Simulation summary

## ordered In0.125Ga0.375Al0.5As (Pm, monoclinic), neutral arsenic vacancy (VAs) (site 7 of 8), 64-atom cell, from the pure elements
DFT-LDA results
remark: doubtful: it includes the strain energy of another functional's geometry
formation energy: 3.26 eV

## (100)-oriented Pd3Au8 surface (C2/m, monoclinic), 8.6 Å film
DFT (PBEsol) results
surface energy: 1.51 J/m²